Relaxed structures from a DFT study of Re on Al's site in Al8SbAs7 (F-43m)

They can include metastable forms and reference structures, such as a clean host or a free molecule. Learned potentials proposed many of the starting structures, and made any amorphous part.

A periodic cell (Al31As28ReSb4), relaxed in r2SCAN with forces of up to 0.15 eV/Å left:
64
Lattice="0 11.485 0 -11.485 0 0 0 0 11.485" pbc="T T T"
Al -4.295 1.442 1.423
Al -1.423 4.317 1.419
Al -10.041 7.189 1.423
Al -7.166 10.062 1.419
Al -9.982 1.502 1.481
Al -7.229 4.255 1.484
Al -4.24 7.243 1.482
Al -1.484 10 1.485
As -8.604 0.005 2.859
As -2.858 0.011 2.862
As -11.479 2.88 2.859
As -5.73 2.88 2.861
As -2.857 5.746 2.853
As -8.603 5.755 2.862
As -11.473 8.626 2.861
As -5.738 8.627 2.852
Al -7.224 1.499 4.239
Al -9.984 4.26 4.239
Al -1.484 7.236 4.234
Al -4.249 9.999 4.234
Al -1.421 1.437 4.298
Al -4.288 4.316 4.3
Al -7.167 7.196 4.301
Al -10.048 10.063 4.297
As -11.475 0.009 5.726
Sb -5.735 0.004 5.731
As -8.597 2.886 5.729
As -2.863 2.866 5.723
Sb -11.48 5.749 5.73
As -8.619 8.621 5.722
As -5.704 5.778 5.761
As -2.887 8.596 5.763
Al -10.041 1.442 7.153
Al -4.242 1.494 7.225
Al -1.487 4.245 7.21
Al -7.167 4.317 7.172
Al -9.99 7.242 7.225
Re -4.304 7.183 7.176
Al -7.238 9.996 7.209
Al -1.418 10.066 7.172
As -8.605 0.014 8.601
As -2.856 0.009 8.603
As -11.469 2.878 8.602
As -5.739 2.872 8.602
As -8.613 5.744 8.603
As -2.887 5.778 8.58
As -11.475 8.628 8.603
As -5.707 8.599 8.582
Al -7.166 1.438 10.042
Al -1.481 1.501 9.98
Al -10.046 4.318 10.043
Al -4.253 4.25 9.983
Al -7.234 7.231 9.983
Al -1.417 7.194 10.05
Al -9.983 10.003 9.981
Al -4.288 10.067 10.05
Sb -11.477 0.007 11.477
As -5.734 0.013 11.477
As -8.604 2.88 11.467
As -2.857 2.882 11.472
As -11.472 5.75 11.477
Sb -5.738 5.747 11.48
As -8.601 8.627 11.472
As -2.859 8.624 11.476

A periodic cell (Al31As28ReSb4, atomic moments summing to 1.5 μB), relaxed in r2SCAN with forces of up to 0.13 eV/Å left:
64
Lattice="0 11.485 0 -11.485 0 0 0 0 11.485" pbc="T T T"
Sb -5.742 5.743 0.002
Al -4.297 1.443 1.42
Al -1.427 4.317 1.421
Al -10.041 7.187 1.42
Al -7.166 10.056 1.421
Al -9.983 1.501 1.484
Al -7.23 4.254 1.494
Al -4.242 7.241 1.478
Al -1.482 10.002 1.479
As -2.852 0.024 2.848
As -11.46 8.632 2.848
As -8.6 0.005 2.857
As -11.479 2.884 2.857
As -5.728 2.885 2.873
As -8.599 5.756 2.874
As -2.857 5.755 2.857
As -5.728 8.626 2.857
Al -7.227 1.497 4.244
Al -9.987 4.257 4.244
Al -1.464 7.248 4.216
Al -4.235 10.019 4.215
Al -1.418 1.441 4.295
Al -4.287 4.333 4.309
Al -7.151 7.196 4.309
Al -10.043 10.066 4.295
As -11.459 0.025 5.721
Sb -5.734 -0.001 5.731
As -8.611 2.873 5.729
As -2.866 2.87 5.719
Sb 0.001 5.75 5.731
As -8.614 8.618 5.719
As -2.82 8.664 5.718
As -5.739 5.745 5.818
Re -4.266 7.218 7.112
Al -10.041 1.443 7.158
Al -4.245 1.497 7.224
Al -7.194 4.29 7.193
Al -1.501 4.256 7.218
Al -9.987 7.24 7.224
Al -7.228 9.983 7.218
Al -1.392 10.091 7.165
As -8.603 0.008 8.601
As -2.858 0.007 8.6
As -11.476 2.881 8.602
As -5.742 2.862 8.611
As -8.622 5.742 8.611
As -2.929 5.768 8.585
As -11.477 8.625 8.6
As -5.716 8.555 8.586
Al -7.172 1.431 10.048
Al -1.485 1.501 9.982
Al -4.261 4.241 9.996
Al -10.053 4.312 10.048
Al -7.243 7.222 9.996
Al -1.433 7.195 10.035
Al -9.983 9.999 9.982
Al -4.289 10.051 10.035
Sb -11.476 0.008 11.474
As -5.735 0 11.47
As -8.604 2.879 11.474
As -2.86 2.877 11.479
As -11.483 5.75 11.47
As -8.607 8.624 11.479
As -2.861 8.623 11.472

A periodic cell (Al31As28ReSb4, charge -2), relaxed in r2SCAN with forces of up to 0.14 eV/Å left:
64
Lattice="0 11.485 0 -11.485 0 0 0 0 11.485" pbc="T T T"
Al -4.299 1.452 1.413
Al -1.437 4.314 1.433
Al -10.033 7.184 1.412
Al -7.17 10.047 1.433
Al -9.989 1.494 1.49
Al -7.227 4.256 1.497
Al -4.25 7.234 1.48
Al -1.494 9.99 1.491
As -2.864 0.032 2.843
As -11.452 8.619 2.843
As -5.73 2.875 2.87
As -0.004 2.872 2.867
As -2.872 5.737 2.869
As -8.61 5.754 2.869
As -5.747 8.612 2.868
As -8.611 11.479 2.867
Al -7.231 1.49 4.246
Al -9.994 4.253 4.246
Al -1.465 7.232 4.213
Al -4.252 10.019 4.212
Al -1.433 1.432 4.314
Al -7.14 7.145 4.349
Al -10.052 10.051 4.314
Al -4.339 4.344 4.351
As -2.743 8.741 5.623
As -11.459 0.025 5.739
As -8.602 2.882 5.724
As -2.864 2.876 5.731
Sb -0.005 5.742 5.736
As -8.607 8.62 5.731
Sb -5.742 11.478 5.735
As -5.673 5.813 5.866
Re -4.155 7.325 7.029
Al -10.032 1.452 7.157
Al -4.249 1.498 7.229
Al -7.151 4.332 7.155
Al -9.986 7.235 7.229
Al -1.406 10.078 7.18
Al -1.529 4.281 7.263
Al -7.202 9.955 7.264
As -2.982 5.816 8.538
As -5.668 8.499 8.535
As -8.609 0.008 8.605
As -2.869 -0.001 8.61
As -11.477 2.876 8.605
As -5.75 2.868 8.612
As -8.615 5.734 8.612
As 0.001 8.616 8.61
Al -7.168 1.424 10.049
Al -1.495 1.496 9.984
Al -10.059 4.316 10.049
Al -4.229 4.264 9.958
Al -1.469 7.147 10.012
Al -7.219 7.255 9.958
Al -9.988 9.989 9.985
Al -4.339 10.014 10.01
Sb -11.483 0.002 11.48
As -8.61 2.874 11.479
As -2.858 2.884 11.478
Sb -5.746 5.738 11.471
As -0.001 5.749 11.482
As -8.6 8.625 11.478
As -2.865 8.62 11.472
As -5.734 11.483 11.482

A periodic cell (Al31As28ReSb4, charge -2, atomic moments summing to 1 μB), relaxed in r2SCAN with forces of up to 0.11 eV/Å left:
64
Lattice="0 11.485 0 -11.485 0 0 0 0 11.485" pbc="T T T"
As -5.736 0.017 0.001
As -2.861 2.87 0
As -11.467 5.748 0.001
As -8.614 8.623 0
Al -4.299 1.446 1.432
Al -1.43 4.311 1.424
Al -10.038 7.185 1.432
Al -7.173 10.053 1.424
Al -9.989 1.494 1.489
Al -7.238 4.245 1.498
Al -4.25 7.234 1.485
Al -1.497 9.987 1.497
As -2.861 0.024 2.858
As -5.738 2.869 2.871
As -0.004 2.872 2.867
As -8.614 5.746 2.871
As -2.868 5.733 2.857
As -11.46 8.623 2.858
As -5.751 8.616 2.857
As -8.612 11.48 2.867
Al -1.504 7.26 4.218
Al -4.223 9.98 4.217
Al -1.435 1.436 4.317
Al -7.231 1.486 4.252
Al -9.997 4.252 4.252
Al -4.335 4.336 4.323
Al -7.148 7.149 4.323
Al -10.048 10.049 4.317
As -11.475 0.009 5.745
As -8.608 2.876 5.734
As -2.878 2.877 5.725
Sb -0.021 5.745 5.737
As -8.607 8.607 5.725
As -2.849 8.635 5.71
Sb -5.738 11.462 5.736
As -5.695 5.788 5.794
Al -10.041 1.443 7.162
Al -4.249 1.49 7.23
Al -7.151 4.333 7.15
Al -9.994 7.235 7.231
Re -4.254 7.23 7.167
Al -1.45 10.034 7.158
Al -1.54 4.269 7.258
Al -7.215 9.944 7.258
As -8.606 0.004 8.601
As -11.48 2.877 8.601
As -5.75 2.871 8.604
As -8.613 5.734 8.604
As -2.933 5.789 8.623
As -5.695 8.551 8.622
As -0.01 8.613 8.609
As -2.871 11.474 8.609
Al -7.173 1.432 10.043
Al -1.5 1.495 9.975
Al -4.24 4.244 9.982
Al -10.052 4.311 10.043
Al -7.24 7.244 9.982
Al -1.454 7.163 10.043
Al -9.989 9.985 9.976
Al -4.321 10.03 10.043
Sb -0.001 -0.001 11.476
As -8.612 2.872 11.469
Sb -5.75 5.734 11.479
As -2.866 8.618 11.482

A periodic cell (Al31As28ReSb4, charge -1, atomic moments summing to 0.6 μB), relaxed in r2SCAN with forces of up to 0.11 eV/Å left:
64
Lattice="0 11.485 0 -11.485 0 0 0 0 11.485" pbc="T T T"
Al -4.298 1.447 1.418
Al -1.431 4.32 1.426
Al -10.037 7.186 1.418
Al -7.164 10.053 1.426
Al -9.984 1.5 1.484
Al -7.228 4.256 1.489
Al -4.244 7.24 1.48
Al -1.486 9.998 1.482
As -2.857 0.027 2.846
As -11.458 8.627 2.846
As -8.603 0.003 2.861
As -11.481 2.881 2.861
As -5.728 2.88 2.865
As -2.863 5.749 2.865
As -8.604 5.756 2.865
As -5.735 8.621 2.865
Al -7.226 1.499 4.244
Al -9.985 4.258 4.244
Al -1.47 7.252 4.223
Al -4.232 10.014 4.223
Al -1.423 1.438 4.301
Al -4.315 4.334 4.327
Al -7.15 7.169 4.327
Al -10.046 10.06 4.301
As -11.462 0.021 5.728
As -8.604 2.88 5.73
As -2.862 2.871 5.723
Sb 0 5.746 5.733
As -8.613 8.622 5.723
As -2.824 8.659 5.698
Sb -5.738 11.484 5.732
As -5.701 5.783 5.817
Re -4.248 7.236 7.125
Al -10.037 1.446 7.157
Al -4.245 1.496 7.225
Al -7.162 4.321 7.165
Al -1.511 4.264 7.234
Al -9.988 7.239 7.225
Al -7.22 9.973 7.234
Al -1.41 10.074 7.155
As -8.604 0.009 8.601
As -2.861 0.001 8.602
As -11.474 2.88 8.601
As -5.744 2.869 8.607
As -8.615 5.739 8.607
As -2.937 5.777 8.575
As -5.707 8.546 8.575
As -11.483 8.623 8.602
Al -7.166 1.431 10.045
Al -1.489 1.5 9.98
Al -4.244 4.25 9.979
Al -10.053 4.318 10.045
Al -7.234 7.239 9.979
Al -1.445 7.168 10.028
Al -9.985 9.995 9.98
Al -4.316 10.038 10.028
Sb -11.478 0.007 11.475
As -5.733 0.004 11.478
As -8.606 2.878 11.47
As -2.858 2.879 11.48
Sb -5.741 5.742 11.477
As -11.48 5.751 11.478
As -8.605 8.626 11.48
As -2.86 8.624 11.471

A periodic cell (Al31As28ReSb4, charge -1, atomic moments summing to 2.1 μB), relaxed in r2SCAN with forces of up to 0.11 eV/Å left:
64
Lattice="0 11.485 0 -11.485 0 0 0 0 11.485" pbc="T T T"
Al -4.293 1.446 1.421
Al -1.422 4.321 1.416
Al -10.038 7.191 1.421
Al -7.163 10.062 1.416
Al -9.984 1.5 1.48
Al -7.233 4.251 1.493
Al -4.244 7.24 1.473
Al -1.479 10.005 1.493
As -8.605 0.002 2.858
As -2.853 0.029 2.857
As -11.482 2.879 2.857
As -5.734 2.866 2.861
As -8.618 5.75 2.861
As -2.862 5.748 2.851
As -11.455 8.631 2.857
As -5.736 8.622 2.851
Al -7.227 1.488 4.247
Al -9.996 4.256 4.248
Al -1.487 7.26 4.218
Al -4.224 9.997 4.218
Al -1.423 1.447 4.31
Al -4.314 4.325 4.292
Al -7.159 7.17 4.292
Al -10.037 10.061 4.31
As -11.465 0.019 5.73
As -8.618 2.866 5.727
As -2.871 2.888 5.724
As -5.754 5.731 5.731
Sb -0.011 5.751 5.731
As -8.597 8.613 5.724
As -2.84 8.644 5.719
Sb -5.733 11.474 5.731
Al -7.172 4.312 7.146
Re -4.29 7.193 7.128
Al -1.422 10.062 7.15
Al -10.044 1.44 7.157
Al -4.245 1.495 7.221
Al -1.527 4.286 7.249
Al -9.989 7.238 7.221
Al -7.197 9.957 7.249
As -8.595 0.01 8.596
As -2.859 0.003 8.602
As -11.474 2.889 8.596
As -5.741 2.88 8.596
As -8.605 5.743 8.597
As -2.912 5.807 8.643
As -11.48 8.625 8.602
As -5.676 8.571 8.642
Al -7.163 1.44 10.039
Al -1.484 1.504 9.975
Al -10.044 4.321 10.04
Al -4.246 4.255 9.987
Al -7.229 7.238 9.987
Al -9.98 10.001 9.975
Al -1.426 7.188 10.053
Al -4.297 10.057 10.053
Sb -11.478 0.007 11.472
As -5.733 0.021 11.478
As -8.605 2.879 11.465
As -2.856 2.879 11.477
Sb -5.745 5.739 11.483
As -11.463 5.752 11.478
As -8.605 8.628 11.477
As -2.853 8.63 11.483

A periodic cell (Al31As28ReSb4, charge +1, atomic moments summing to 0.8 μB), relaxed in r2SCAN with forces of up to 0.13 eV/Å left:
64
Lattice="0 11.485 0 -11.485 0 0 0 0 11.485" pbc="T T T"
Al -4.294 1.438 1.421
Al -1.419 4.314 1.414
Al -10.046 7.189 1.42
Al -7.169 10.064 1.414
Al -9.981 1.502 1.48
Al -7.231 4.252 1.483
Al -4.241 7.242 1.475
Al -1.478 10.003 1.479
As -2.861 5.746 2.842
As -5.737 8.621 2.842
As -8.605 0.003 2.855
As -2.852 0.004 2.862
As -11.48 2.879 2.855
As -5.731 2.881 2.862
As -8.601 5.752 2.862
As -11.478 8.63 2.863
Al -7.229 1.497 4.233
Al -9.985 4.254 4.233
Al -1.48 7.218 4.217
Al -4.264 10.002 4.216
Al -1.417 1.435 4.293
Al -4.27 4.31 4.285
Al -7.172 7.213 4.285
Al -10.048 10.066 4.294
Sb -5.731 0.009 5.726
As 0.001 -0.001 5.724
As -8.607 2.876 5.727
As -2.866 2.865 5.718
Sb -11.474 5.752 5.726
As -8.618 8.617 5.718
As -5.715 5.767 5.775
As -2.9 8.583 5.793
Al -10.049 1.433 7.15
Al -4.242 1.496 7.223
Al -1.467 4.229 7.189
Al -7.189 4.294 7.185
Al -9.987 7.241 7.223
Re -4.307 7.175 7.188
Al -7.253 10.015 7.189
Al -1.41 10.072 7.196
As -8.607 0.017 8.603
As -2.857 0.015 8.604
As -11.466 2.875 8.603
As -5.74 2.867 8.599
As -8.617 5.742 8.599
As -2.868 5.77 8.572
As -11.467 8.626 8.605
As -5.712 8.615 8.571
Al -7.169 1.439 10.044
Al -1.475 1.501 9.983
Al -4.271 4.241 9.99
Al -10.045 4.314 10.044
Al -7.242 7.212 9.989
Al -9.981 10.007 9.984
Al -1.406 7.218 10.058
Al -4.265 10.077 10.059
Sb -11.473 0.01 11.477
As -5.736 0.007 11.469
As -8.603 2.879 11.467
As -2.857 2.883 11.466
As -11.477 5.747 11.469
Sb -5.737 5.747 11.481
As -8.599 8.625 11.467
As -2.859 8.624 11.476

A periodic cell (Al31As28ReSb4, charge +1, atomic moments summing to 2.4 μB), relaxed in r2SCAN with forces of up to 0.13 eV/Å left:
64
Lattice="0 11.485 0 -11.485 0 0 0 0 11.485" pbc="T T T"
As -2.864 2.87 0.004
Sb -5.744 5.741 0.006
As -8.614 8.62 0.004
Al -4.302 1.433 1.428
Al -1.431 4.31 1.429
Al -10.051 7.182 1.427
Al -7.174 10.053 1.429
Al -9.988 1.496 1.491
Al -7.237 4.246 1.492
Al -4.247 7.237 1.484
Al -1.48 10.004 1.483
As -8.606 0 2.864
As -2.853 0.016 2.856
As -11.484 2.878 2.864
As -5.738 2.878 2.875
As -8.606 5.746 2.875
As -2.866 5.749 2.861
As -11.468 8.63 2.855
As -5.735 8.618 2.861
Al -7.235 1.493 4.247
Al -9.99 4.248 4.247
Al -1.462 7.232 4.212
Al -4.252 10.022 4.212
Al -1.419 1.435 4.298
Al -4.276 4.308 4.3
Al -7.176 7.208 4.3
Al -10.049 10.065 4.298
As -11.472 0.012 5.727
Sb -5.732 0.005 5.732
As -8.617 2.867 5.74
As -2.87 2.86 5.729
Sb -11.48 5.752 5.732
As -8.624 8.614 5.729
As -2.844 8.639 5.737
As -5.749 5.735 5.801
Re -4.287 7.197 7.149
Al -10.051 1.433 7.163
Al -4.25 1.493 7.232
Al -1.485 4.243 7.193
Al -7.208 4.275 7.211
Al -9.991 7.234 7.232
Al -7.241 9.999 7.193
Al -1.393 10.091 7.184
As -2.86 0.007 8.602
As -5.755 2.848 8.614
As -0.001 2.879 8.612
As -8.635 5.729 8.614
As -2.925 5.744 8.607
As -11.477 8.623 8.602
As -5.74 8.558 8.607
As -8.605 11.482 8.612
Al -1.489 1.497 9.992
Al -4.287 4.212 10.014
Al -7.272 7.197 10.014
Al -9.987 9.995 9.992
Al -4.269 10.063 10.05
Al -7.179 1.421 10.061
Al -10.062 4.305 10.061
Al -1.42 7.214 10.05
Sb -11.477 0.007 11.477
As -8.613 2.871 11.478
As -0.011 5.745 11.477
As -2.864 8.619 11.482
As -5.739 11.473 11.477

A periodic cell (Al31As28ReSb4, charge +3, atomic moments summing to 1.1 μB), relaxed in r2SCAN with forces of up to 0.13 eV/Å left:
64
Lattice="0 11.485 0 -11.485 0 0 0 0 11.485" pbc="T T T"
Sb -11.471 0.012 0
Sb -5.741 5.744 0.006
Al -4.298 1.438 1.414
Al -1.409 4.315 1.408
Al -10.044 7.185 1.413
Al -7.167 10.074 1.408
Al -9.976 1.506 1.485
Al -7.239 4.244 1.484
Al -4.238 7.244 1.461
Al -1.479 10.004 1.473
As -2.871 5.737 2.831
As -5.745 8.611 2.83
As -2.842 0.01 2.863
As -5.726 2.882 2.865
As -0.003 2.876 2.857
As -8.601 5.757 2.865
As -11.472 8.641 2.862
As -8.607 11.479 2.857
Al -7.237 1.5 4.201
Al -9.982 4.245 4.202
Al -1.456 7.191 4.155
Al -4.291 10.025 4.156
Al -1.41 1.432 4.301
Al -4.248 4.29 4.274
Al -7.193 7.236 4.275
Al -10.051 10.073 4.301
Sb -5.725 0.015 5.745
As -8.609 2.873 5.739
As -2.859 2.863 5.721
Sb -11.47 5.757 5.744
As -8.62 8.624 5.721
As -0.007 11.476 5.732
As -5.714 5.769 5.75
As -2.927 8.556 5.829
Al -10.058 1.425 7.163
Al -4.227 1.508 7.224
Al -1.466 4.217 7.185
Al -7.197 4.285 7.2
Re -4.327 7.156 7.189
Al -9.975 7.254 7.224
Al -7.267 10.018 7.184
Al -1.389 10.094 7.236
As -8.597 0.018 8.607
As -2.857 0.023 8.614
As -11.465 2.886 8.607
As -5.75 2.856 8.597
As -8.627 5.731 8.596
As -2.873 5.785 8.581
As -11.46 8.625 8.613
As -5.698 8.61 8.581
Al -1.471 1.514 9.977
Al -4.286 4.22 9.984
Al -7.263 7.195 9.983
Al -9.968 10.011 9.976
Al -7.174 1.438 10.056
Al -10.045 4.309 10.056
Al -1.388 7.237 10.076
Al -4.246 10.095 10.076
As -5.735 0.007 11.467
As -8.606 2.877 11.474
As -2.854 2.887 11.474
As -11.477 5.748 11.468
As -8.595 8.629 11.474
As -2.858 8.625 11.476

A periodic cell (Al63As56ReSb8, charge +2, atomic moments summing to 1.6 μB), relaxed in r2SCAN:
128
Lattice="-11.485 0 11.485 0 11.485 11.485 -11.485 11.485 0" pbc="T T T"
Sb -5.744 5.74 0.002
As -5.744 2.873 2.871
As -8.613 5.741 2.871
As -2.876 5.742 2.88
As -5.747 8.612 2.879
As -8.623 11.482 2.863
Al -4.322 4.307 4.308
Al -7.178 7.164 4.306
Al -12.957 12.873 4.349
Al -10.102 10.012 4.351
Sb -5.743 0.004 5.74
As -8.612 2.873 5.74
As -2.875 2.881 5.741
Sb -11.481 5.74 5.74
As -5.741 5.746 5.742
Sb -0.016 5.742 5.741
As -14.357 8.614 5.749
As -8.603 8.612 5.739
Sb -5.742 11.472 5.741
As -2.871 8.616 5.752
As -11.485 11.488 5.756
As -8.618 14.356 5.765
Al -7.175 4.308 7.162
Al -10.004 7.241 7.238
Al -4.31 7.174 7.174
Al -12.924 10.047 7.181
Al -10.055 12.916 7.196
Al -15.731 12.967 7.24
Al -7.242 9.994 7.25
Al -12.977 15.727 7.25
As -5.745 2.882 8.612
As -8.602 5.741 8.609
As -14.357 5.751 8.611
As -2.868 5.753 8.615
As -17.219 8.613 8.611
As -11.492 8.617 8.613
As -5.731 8.617 8.613
As -0.013 8.628 8.628
As -14.353 11.479 8.614
As -8.615 11.49 8.622
As -2.856 11.47 8.627
As -11.48 14.356 8.621
As -5.746 14.355 8.612
As -8.615 17.224 8.61
Al -10.1 4.354 10.011
Al -12.924 7.185 10.043
Al -7.24 7.252 9.992
Al -15.786 10.046 10.043
Al -9.996 9.993 9.993
Al -18.62 12.871 10.013
Al -12.976 12.974 9.993
Al -15.718 15.728 9.991
Al -4.321 10.061 10.062
Al -7.178 12.922 10.054
Al -10.047 15.792 10.053
Al -12.907 18.648 10.061
As -8.63 2.859 11.482
Sb -5.743 5.741 11.467
As -11.485 5.761 11.484
As -14.354 8.617 11.475
As -8.614 8.621 11.489
As -2.854 8.629 11.471
As -17.212 11.486 11.482
Sb -11.481 11.489 11.486
As -5.753 11.487 11.485
Sb -22.906 11.551 11.545
As -14.348 14.356 11.489
As -8.615 14.355 11.479
As -2.887 14.354 11.496
As -11.483 17.215 11.485
As -8.615 20.082 11.493
Al -12.957 4.353 12.869
Al -10.055 7.198 12.914
Al -18.619 10.014 12.866
Al -7.178 10.056 12.92
Al -15.772 12.914 12.913
Al -4.337 12.917 12.917
Al -12.915 15.792 12.92
Al -10.052 18.631 12.915
Al -15.731 7.242 12.964
Al -12.976 9.994 12.972
Re -21.424 13.022 13.028
Al -9.99 12.98 12.978
Al -7.242 15.728 12.975
Al -18.699 15.757 13.025
Al -15.73 18.726 12.985
Al -12.998 21.458 13.03
As -11.485 2.857 14.338
As -8.614 5.768 14.354
As -11.48 8.623 14.355
As -5.746 8.614 14.353
As -14.347 11.49 14.354
As -8.614 11.482 14.353
As -2.886 11.496 14.354
As -17.201 14.357 14.351
As -11.49 14.355 14.353
As -14.357 17.224 14.352
As -11.475 20.082 14.352
Al -12.977 7.252 15.726
Al -15.719 9.993 15.725
Al -7.24 12.976 15.728
Al -9.993 15.728 15.727
Al -12.992 18.713 15.742
Al -15.742 21.465 15.742
Al -10.047 10.056 15.79
Al -12.914 12.922 15.79
Al -18.696 13.033 15.756
Al -21.428 15.757 15.753
Al -15.787 15.805 15.803
Al -18.649 18.669 15.803
As -8.614 8.614 17.221
As -11.483 11.486 17.215
As -14.356 14.356 17.221
As -17.228 17.227 17.227
Al -12.907 10.06 18.647
Al -10.051 12.917 18.631
Al -15.728 12.989 18.724
Al -12.991 15.741 18.714
Al -18.651 15.803 18.665
Al -21.466 18.727 18.723
Al -15.797 18.657 18.655
Al -18.711 21.464 18.711
As -8.615 11.495 20.082
As -11.472 14.353 20.081
Al -12.999 13.032 21.455
Al -15.739 15.741 21.462
Al -18.711 18.712 21.461
Al -21.423 21.456 21.454

A periodic cell (Al63As56ReSb8), relaxed in r2SCAN:
128
Lattice="-11.485 0 11.485 0 11.485 11.485 -11.485 11.485 0" pbc="T T T"
As -5.739 2.869 2.871
As -8.615 5.746 2.871
As -2.873 5.737 2.873
As -5.751 8.615 2.871
Al -4.313 4.31 4.31
Al -7.176 7.174 4.31
Al -10.064 10.051 4.308
Al -12.92 12.907 4.307
As -8.615 2.87 5.746
As -2.87 2.869 5.736
As -5.745 5.741 5.742
Sb 0 5.743 5.744
As -14.357 8.612 5.748
As -8.615 8.616 5.734
As -2.872 8.613 5.748
As -11.488 11.481 5.744
Sb -5.742 11.482 5.743
As -8.612 14.356 5.754
Al -7.177 4.31 7.173
Al -9.994 7.238 7.234
Al -4.312 7.173 7.172
Al -7.238 9.991 7.236
Al -12.917 10.053 7.174
Al -10.056 12.915 7.172
Al -15.733 12.974 7.237
Al -12.979 15.732 7.237
As -5.748 2.869 8.613
As -14.357 5.746 8.614
As -8.614 5.738 8.612
As -2.872 5.747 8.613
As -17.223 8.612 8.613
As -11.492 8.612 8.614
As -5.737 8.612 8.613
As -0.007 8.619 8.619
As -14.357 11.476 8.615
As -8.615 11.489 8.612
As -2.865 11.476 8.62
As -11.481 14.354 8.613
As -5.749 14.353 8.613
As -8.615 17.22 8.613
Al -10.062 4.314 10.046
Al -7.239 7.237 9.991
Al -9.992 9.989 9.989
Al -18.663 12.908 10.05
Al -12.981 12.978 9.989
Al -15.733 15.732 9.99
Al -12.917 7.174 10.054
Al -15.797 10.053 10.054
Al -4.312 10.055 10.053
Al -7.176 12.916 10.053
Al -10.055 15.795 10.052
Al -12.916 18.658 10.053
As -11.488 5.743 11.483
Sb -5.741 5.743 11.484
As -14.358 8.612 11.48
As -8.615 8.612 11.49
As -2.865 8.62 11.478
Sb -22.932 11.522 11.52
As -17.228 11.482 11.484
Sb -11.487 11.481 11.483
As -5.744 11.483 11.484
As -20.121 14.341 11.513
As -14.357 14.354 11.49
As -8.615 14.354 11.48
As -2.879 14.354 11.489
As -11.486 17.225 11.484
Sb -5.744 17.223 11.484
As -8.613 20.088 11.488
Al -12.925 4.313 12.908
Al -10.056 7.173 12.914
Al -18.662 10.049 12.907
Al -7.176 10.053 12.916
Al -15.799 12.915 12.914
Al -4.315 12.915 12.916
Al -12.918 15.795 12.916
Al -10.055 18.656 12.915
Al -15.736 7.236 12.977
Al -12.981 9.989 12.979
Re -21.464 12.998 12.992
Al -9.993 12.977 12.978
Al -18.72 15.737 12.997
Al -7.238 15.732 12.979
Al -15.729 18.726 12.982
Al -12.978 21.477 12.994
As -20.118 11.51 14.337
As -22.943 14.343 14.335
As -8.612 5.755 14.358
As -11.481 8.612 14.355
As -5.749 8.612 14.356
As -14.358 11.489 14.355
As -8.615 11.478 14.355
As -2.879 11.487 14.357
As -17.217 14.355 14.359
As -11.491 14.354 14.355
As -14.357 17.219 14.356
As -11.482 20.089 14.358
Al -12.979 7.237 15.733
Al -15.735 9.992 15.732
Al -18.719 12.99 15.737
Al -7.238 12.978 15.732
Al -21.458 15.737 15.736
Al -9.992 15.732 15.732
Al -12.983 18.719 15.733
Al -15.735 21.472 15.732
Al -10.055 10.053 15.794
Al -12.918 12.916 15.794
Al -15.796 15.795 15.796
Al -18.659 18.66 15.797
As -8.615 8.613 17.221
As -11.486 11.483 17.225
Sb -5.744 11.482 17.226
As -14.357 14.353 17.222
As -17.228 17.225 17.227
Sb -11.488 17.225 17.226
Al -12.917 10.055 18.658
Al -10.055 12.916 18.655
Al -15.73 12.977 18.725
Al -12.983 15.732 18.72
Al -18.659 15.796 18.66
Al -21.474 18.725 18.726
Al -15.797 18.658 18.658
Al -18.723 21.473 18.72
As -8.614 11.488 20.091
As -11.481 14.354 20.093
Al -12.98 12.989 21.475
Al -15.735 15.732 21.472
Al -18.722 18.718 21.472
Al -21.462 21.476 21.476
